Simulation summary

Compound  System  Method  Remark  Result
thermal ALD of Mo on Mo(321) from MoO2Cl2, then N2H4  doses: 10 Pa for 2 s then 100 Pa for 10 s, with 5 s purges  a mean-field microkinetic model on optB88-vdW//rev-vdW-DF2 (worse than guessing on published processes)  this model missed its lab check; every site acts as a step edge in the model; saturation is unsure, as dense layers rebuild the surface; no growth of Mo, with solid MoO2 favoured; that may be false, as this functional puts deposition too far uphill  net Mo GPC at 300 °C 0.00 atoms/nm²; net Mo GPC at 400 °C 0.00 atoms/nm²
thermal ALD of Mo3Si on Si-terminated Mo3Si(110) from MoH2Cp2, then SiH3CH3  doses: 10 Pa for 2 s then 100 Pa for 10 s, with 5 s purges  a mean-field microkinetic model on RPBE//rev-vdW-DF2 (worse than guessing on published processes)  this model missed its lab check; growth from the precursor alone may be false; the model has no sink for the precursor's carbon, so any that stays limits growth; no growth of Mo3Si, with solid SiC favoured; that may be false, as this functional puts deposition too far uphill  net Mo GPC at 300 °C 0.00 atoms/nm²; net Si GPC at 300 °C 0.00 atoms/nm²; net Mo GPC at 400 °C 0.00 atoms/nm²; net Si GPC at 400 °C 0.00 atoms/nm²
thermal ALD of MoSi2 on Si-terminated tetragonal MoSi2(112) from MoH2Cp2, then SiH2I2  doses: 10 Pa for 2 s then 100 Pa for 10 s, with 5 s purges  a mean-field microkinetic model on r²SCAN+rVV10//rev-vdW-DF2 (worse than guessing on published processes)  this model missed its lab check; growth from the precursor alone may be false; the model has no sink for the precursor's carbon, so any that stays limits growth; some by-products' volatility is assumed; saturation is unsure, as dense layers rebuild the surface; no growth of MoSi2, with solid SiC favoured; that may be false, as this functional puts deposition too far uphill  net Mo GPC at 100 °C 0.00 atoms/nm²; net Si GPC at 100 °C 0.00 atoms/nm²; net Mo GPC at 200 °C 0.00 atoms/nm²; net Si GPC at 200 °C 0.00 atoms/nm²; net Mo GPC at 400 °C 0.00 atoms/nm²; net Si GPC at 400 °C 0.00 atoms/nm²